When Bi2BaO4 (space group C2/m, no. 12) is calculated with r2SCAN+D3(BJ), the shortest bond length from Ba to its first coordination sphere is 2.641 Å and the maximum first-shell bond length around barium is 2.965 Å.